Formula & Space group & Theory & Remark & Maximum zone-center phonon frequency (no LO-TO splitting) [1/cm] \\
\hline
CuNi2Si & I4/mmm, No. 139 & PET-OMat-S (machine-learned potential) & without LO-TO splitting & 304 \\